DFT results

Task: estimate the r²SCAN+D3(BJ) result for AlAuF₅ (space group P4/n).
Answer: E_f -2.42 eV/atom

Q: What does LDA give for C₃H₅AuClN (space group P2₁/m) (remark: doubtful: it includes the strain energy of another functional's geometry)?
A: The E_f is -0.13 eV/atom.

Task: estimate the r²SCAN result for Pb₄S₂SnTe₃ (space group I4mm) (remark: doubtful: it includes the strain energy of another functional's geometry).
Answer: E_f -0.47 eV/atom

Task: estimate the r²SCAN result for HfZrGe2O8 (space group Cm).
Answer: E_f -2.75 eV/atom

Task: estimate the GGA-PBEsol result for F₆ScTl (space group R3̄).
Answer: E_f -2.86 eV/atom

Task: estimate the MS-PBEl result for In4NP2Sb (space group P3m1) (P3m1 order with 30% unlike pairs) (remark: doubtful: it includes the strain energy of another functional's geometry).
Answer: E_f 0.10 eV/atom

Task: estimate the GGA-PBEsol result for Al₂Ta₂Ti (space group P4/mbm).
Answer: E_f -0.18 eV/atom

In experiments on SnTe (NaCl structure (B1), Fm-3m), the formation enthalpy is -61.2 kJ/mol (298 K).
Q: What does HSE give for SnTe (space group P6₃/mmc) (remark: doubtful: it includes the strain energy of another functional's geometry)?
A: The E_f is -0.21 eV/atom.

Task: estimate the r²SCAN result for CaO₁₁Sb₂Ta₂ (space group Cm).
Answer: E_f -2.37 eV/atom

Task: estimate the r²SCAN result for Ti2Ta3Hf3 (space group Immm).
Answer: E_f 0.18 eV/atom

Task: estimate the WC result for BiCsS₂ (space group R3m).
Answer: E_f -0.81 eV/atom

Task: estimate the GGA-PBEsol result for ScNiBi2 (space group P4/nmm).
Answer: E_f -0.38 eV/atom

Q: What does r²SCAN+D3(BJ) give for As₆Ga₂Sb₃Sc (space group P3m1)?
A: The E_f is -0.14 eV/atom.

Task: estimate the r²SCAN result for Al7NAs6 (space group R3m).
Answer: E_f -0.57 eV/atom

Q: What does TM give for GaIrTe₈V₃ (space group R3m) (remark: doubtful: it includes the strain energy of another functional's geometry)?
A: The E_f is -0.34 eV/atom.

Task: estimate the MACE-MPA-0 (machine-learned potential) result for Fe₂Se₃ (space group R3̄).
Answer: E_f -0.22 eV/atom

Q: What does PET-OMAD-S (machine-learned potential) give for ordered Rb₀.₅K₀.₅C (space group P1̄)?
A: The E_f is 0.36 eV/atom.

Task: estimate the PET-OMat-S (machine-learned potential) result for Zn8SeS3Te4 (space group C2).
Answer: E_f -0.60 eV/atom

Q: What does vdW-DF-cx give for Cl₂HIn (space group P2₁/m)?
A: The E_f is -0.80 eV/atom.

Q: What does LDA give for BaLi₄Sb₂ (space group R3̄m) (remark: doubtful: it includes the strain energy of another functional's geometry)?
A: The E_f is -0.85 eV/atom.

Q: What does r²SCAN give for Se₅Sn₂Zn₃ (space group I4/mmm)?
A: The E_f is -0.41 eV/atom.

Q: What does PET-MAD-S 1.6 (machine-learned potential) give for ZnGa2Po4 (space group Aem2)?
A: The E_f is -0.26 eV/atom.

Q: What does MACE-MPA-0 (machine-learned potential) give for CuInO₅Sc₂ (space group P3m1) (remark: doubtful: it relaxed to a cell whose proportions differ from the given one's by over 8%)?
A: The E_f is -2.35 eV/atom.

Task: estimate the LDA result for C₅Mo₂Si₂V (space group P3m1).
Answer: E_f 0.25 eV/atom

Task: estimate the MACE-MPA-0 (machine-learned potential) result for ordered Na₀.₅Li₀.₅PbCl₃ (space group R3).
Answer: E_f -1.53 eV/atom

Q: What does r²SCAN+rVV10 give for HfLa₂NiO₆ (space group R3̄) (remark: not the ground state; doubtful: it includes the strain energy of another functional's geometry)?
A: The E_f is -3.30 eV/atom.

Q: What does PET-MAD-S 1.6 (machine-learned potential) give for Ag₂CuLa₂ (space group C2/m)?
A: The E_f is -0.25 eV/atom.

When O2Ti (phase not stated) is measured, the formation enthalpy is -938.7 kJ/mol, or -3.243 eV/atom (298 K).
Q: What does RPA@r²SCAN give for O₂Ti-II (space group Pbcn)?
A: The E_f is -3.20 eV/atom.

Q: What does GGA-PBEsol give for AsLaSbY (space group R3m)?
A: The E_f is -1.38 eV/atom.

Task: estimate the GGA-PBEsol result for AgMg₅ (space group I4/mcm).
Answer: E_f -0.02 eV/atom

Q: What does r²SCAN give for Zr2Ti3Ge4 (space group P21/c)?
A: The E_f is -0.90 eV/atom.

Task: estimate the r²SCAN result for Sb₂Sc₃Te (space group P6₃/mmc).
Answer: E_f -1.24 eV/atom